Crystal, Case, Functional, Remark, Result
CdI2, "S substituting for I in a sheet, under +1% of biaxial strain in its plane, 12.5% S", DFT (PBEsol), -, thickness t measured between outermost atomic centres 3.441 Å; average distance from the impurity site to the 3 nearest atoms 2.587 Å; per-atom area change ΔA/A_0 0.000 %
ordered GeTe0.75Se0.25, "Sb_Te (site 2 of 2) in a sheet, with 16.7% antimony", DFT (PBE), "doubtful: the k-mesh, or the interpolation on it, may be too coarse", thickness t measured between outermost atomic centres 3.284 Å; average distance from the impurity site to the 5 nearest atoms 2.928 Å; per-atom area change ΔA/A_0 -2.705 %
tungsten telluride (WTe2), "In_W in a sheet, with 14.3% indium", DFT (PBE), -, thickness t measured between outermost atomic centres 3.929 Å; average distance from the impurity site to the 6 nearest atoms 2.938 Å; per-atom area change ΔA/A_0 4.770 %
indium monotelluride (InTe), "Pb_In in a sheet, with 12.5% lead", DFT (PBEsol), -, thickness t measured between outermost atomic centres 5.703 Å; average distance from the impurity site to the 4 nearest atoms 2.981 Å; per-atom area change ΔA/A_0 1.377 %